First-principles data

Ru7Ir5 [P3m1] | GGA-PBEsol | D(E) averaged from about 0.4 eV below to about 0.4 eV above EF: 0.854 states/eV per atom
PtLa6Se3S2 [P-1], neutral antisite Pt on the La sublattice (next to 2 Pt, 1 S and 3 Se), supercell of 36 atoms | HSE | D(E) averaged from about 0.4 eV below to about 0.4 eV above EF: 0.414 states/eV per atom
L10 iron platinum [P4/mmm], Sb on the Pt site, 1-in-16 replacement | GGA-PBEsol | D(E) averaged from about 0.4 eV below to about 0.4 eV above EF: 0.758 states/eV per atom | spin polarization near the Fermi level: -36.84 % | total magnetization of the cell: 50.39 μ_B | highest spin moment of any atom: 2.897 μ_B
NbPd9Ag2 [P4/mmm], neutral Ag-on-Pd antisite (site 2 of 4), 24-atom cell | GGA-PBEsol | D(E) averaged from about 0.4 eV below to about 0.4 eV above EF: 0.769 states/eV per atom
La6As2P3S [P-1], Se on the P site (site 2 of 2), 1-in-9 replacement | r²SCAN | D(E) averaged from about 0.4 eV below to about 0.4 eV above EF: 0.246 states/eV per atom
Mn2Fe4PdNi5 [P2/m] | r²SCAN (remark: doubtful: it relaxed to a cell whose proportions differ from the given one's by over 8%) | D(E) averaged from about 0.4 eV below to about 0.4 eV above EF: 0.596 states/eV per atom | spin polarization near the Fermi level: -52.27 % | highest spin moment of any atom: 3.795 μ_B
hafnium niobium phosphide HfNb2P [Cmcm], Mo on the Hf site, 1-in-6 replacement | r²SCAN | D(E) averaged from about 0.4 eV below to about 0.4 eV above EF: 0.443 states/eV per atom
Nb3Si2 [P4/mbm], Ir substituting for Nb (6-fold site), 16.7% Ir | HSE (remark: doubtful: the average over energy may be far from the value at the Fermi level itself, and can even change the other way) | D(E) averaged from about 0.4 eV below to about 0.4 eV above EF: 0.453 states/eV per atom
intermetallic Cu2Ag3PdSn2 [Pm] | r2SCAN+rVV10 | D(E) averaged from about 0.4 eV below to about 0.4 eV above EF: 0.310 states/eV per atom
Bi2Te3-type diindium tritelluride, P on the In site, 1-in-14 replacement | HSE | D(E) averaged from about 0.4 eV below to about 0.4 eV above EF: 0.060 states/eV per atom
intermetallic Mg2Pd3Cu3 [Pmmm], Ag on the Cu site (next to 4 Cu, 4 Mg and 4 Pd), 1-in-12 replacement | LDA | D(E) averaged from about 0.4 eV below to about 0.4 eV above EF: 0.251 states/eV per atom
scandium sulfide Sc4S3 [Cmmm], neutral missing S atom (site 1 of 2), supercell of 28 atoms | optB88-vdW | D(E) averaged from about 0.4 eV below to about 0.4 eV above EF: 0.657 states/eV per atom